[HSE06@PBE] InGaAl2O6 (R3), N substituting for O (3-fold site), 8.33% N (remark: doubtful): calculated widest gap near the Fermi level = 2.275 eV
[r2SCAN meta-GGA] (10-10)-oriented ThRh2 surface (#194), 12.1 Å thick film: work function = 3.31 eV
[DFT (PBE)] NiSe2 (#205), neutral V_Ni defect, periodic cell with 24 atoms: density of states within about 0.4 eV of the Fermi level = 0.604 states/eV per atom
[DFT (PBE)] MgZnO2 (#156): calculated widest gap near the Fermi level = 1.761 eV, calculated gap between filled and empty levels = 1.761 eV [observed: Mg0.5Zn0.5O (alloy): band gap 4.5 eV (film)]
[DFT (PBEsol)] MnFe3Co2Ni10 (#25), far configuration: shortest distance between the two Co atoms = 5.543 Å
[SevenNet-l3i5 (machine-learned potential)] Nb4AsP3 (C2): formation energy = -0.93 eV per atom
[PBE0@PBE] (101)-oriented Bi2O2Se surface (#139), 11.2 Å thick film: ionization potential = 5.53 eV [observed: Bi2O2Se (I4/mmm): ionisation energy 5.1 eV (n-type, valence band level)]
[DFT-LDA] FeB-type HfSi, neutral V_Hf defect, periodic cell with 32 atoms: density of states within about 0.4 eV of the Fermi level = 0.363 states/eV per atom
[DFT (PBEsol)] Pa3Sb4 (#220), Zr_Pa defect, 8.33% Zr doping: density of states within about 0.4 eV of the Fermi level = 2.039 states/eV per atom
[AM05] (110)-oriented rock-salt ZrN surface, 6.4 Å thick film: work function = 2.29 eV [observed: ZrN (Fm-3m): work function 3.9 eV]
[DFT (PBEsol)] GaAlNP (Pm), C substituting for N (next to 3 Al and 1 Ga), 1 in 8: substitution energy = 2.06 eV
[SevenNet-l3i5 (machine-learned potential)] TaNbWSe5S (#8) (remark: doubtful: it includes the strain energy of another functional's geometry): energy of mixing from TaNbWS6 and TaNbWSe6 in the Cm structure = -1.483 meV/atom